Simulation summary

Within HSE06, a Nb_Al center in α-Al2O3 (charge +1, spin 1/2, about C1 symmetry, nucleus: Al with 6 O at 1.84 to 1.99 Å, 3.54 Å from the atom with the most spin) (remark: the isotropic part lacks core polarization) is found to have an isotropic component of the aluminum-27 hyperfine interaction of 19.4 MHz and an axial part b of the aluminum-27 hyperfine interaction (A∥ = A_iso + 2b) of 1.54 MHz.
Within PBEsol on HSE06 geometries, the Ca_Al-Si_Al associate in wurtzite AlN (space group P63mc) (charge +1, spin 1/2, about C1 symmetry, nucleus: Al with 4 N at 1.86 to 1.90 Å, 1.9 Å from the atom with the most spin, the higher in isotropic coupling's size of 2 such) (remark: the isotropic part lacks core polarization) is found to have an isotropic component of the aluminum-27 hyperfine interaction of -19.9 MHz and an axial part b of the aluminum-27 hyperfine interaction (A∥ = A_iso + 2b) of 0.44 MHz.